Q: What does r2SCAN+rVV10 give for Se1 Sn2 Te2 in C2/m?
A: The bulk modulus K is 39 GPa.

Task: estimate the r²SCAN result for Cr2 Ge1 O6 in Cmmm.
Answer: bulk modulus K 252 GPa

Task: estimate the r2SCAN+rVV10 result for As1 Ge1 O6 Sc1 in P312.
Answer: bulk modulus K 204 GPa

Q: What does r²SCAN give for Sb1 Ti1 Zn1 in P4/nmm?
A: The bulk modulus K is 88 GPa.

Q: What does r²SCAN give for N8 Th1 Y7 in P4/mmm?
A: The bulk modulus K is 172 GPa.

Task: estimate the r²SCAN result for Ca3 N6 Ti2 Zr1 in Pmmn.
Answer: bulk modulus K 124 GPa

Task: estimate the r²SCAN result for Hf6 N1 Zr2 in Fm3̄m.
Answer: bulk modulus K 116 GPa

Q: What does r²SCAN give for Os4 Si4 Th3 in Immm?
A: The bulk modulus K is 174 GPa.

Q: What does r2SCAN+rVV10 give for Ag2 Mg1 O4 Sn1 in C2/c?
A: The bulk modulus K is 129 GPa.

Q: What does r2SCAN+rVV10 give for Ca1 Cl6 Cs2 Mg1 in Fm3̄m?
A: The bulk modulus K is 34 GPa.

Q: What does r²SCAN give for TiFe24Zn7 in Cm?
A: The bulk modulus K is 146 GPa.

Task: estimate the r2SCAN+rVV10 result for Fe1 Mg2 Os2 Ru3 Si8 in P1̄.
Answer: bulk modulus K 201 GPa